Calculated properties

We ran r2SCAN+D4 on BiGeTe₃ (R3̄, no. 148) and found that its in-plane strain for the best simple symmetry-conserving match to (0001)-oriented MoS₂ is 13.97 %.
When Sb₁₀Se₃ (R3̄m, no. 166) is calculated with r2SCAN+rVV10, the in-plane strain for the best simple symmetry-conserving match to (0001)-oriented MoS₂ is 24.95 %.